DFT results

r2SCAN+rVV10 run on a 4-atom Cu cluster on TiN(111), with a full layer of O in the places of the next N, lowest form found, unreacted with the surface (remark: this method missed its lab check; an idealized termination) finished: binding energy per atom relative to isolated adatoms (positive = bound) = 0.63 eV, ΔE for detaching one adatom to infinite separation on the surface = 1.03 eV, E/atom above the bulk metal = 1.51 eV, per-atom atomisation energy of the adsorbed cluster into gas-phase atoms, leaving the clean slab = 2.63 eV, ΔE of fission into supported clusters of size 2 and 2 = 2.46 eV